[LDA] wurtzite GaN with Lu on 16.7% of the cation sites, (0001) film at +1% biaxial strain, one quasi-random Ga40Lu8N48 cell, single domain (remark: the same calculation in r2SCAN+rVV10 missed its lab check): piezoelectric constant d33,f of a clamped film (along its normal) = 5.46 pm/V